DFT results

r2SCAN with spin–orbit coupling gives C14H18O3 in P21 a valence spin splitting of 0.00 meV and a conduction spin splitting of 0.00 meV.
r2SCAN with spin–orbit coupling gives Mg<sub>3</sub>TcH<sub>7</sub> in P6<sub>3</sub>/mmc, #194 a valence spin splitting of 0.00 meV, a valence spin splitting coefficient α of 0.00 eV Å, a conduction spin splitting of 0.00 meV and a conduction spin splitting coefficient α of 0.00 eV Å.
r2SCAN with spin–orbit coupling predicts that Nb2Ir2GaSb in I-42d has a valence spin splitting of 0.00 meV, a valence spin splitting coefficient α of 0.08 eV Å and a conduction spin splitting of 0.00 meV.
r2SCAN with spin–orbit coupling gives Sr<sub>2</sub>InNbO<sub>6</sub> in C2/m, #12 a valence spin splitting of 0.00 meV, a valence spin splitting coefficient α of 0.00 eV Å, a conduction spin splitting of 0.00 meV and a conduction spin splitting coefficient α of 0.00 eV Å.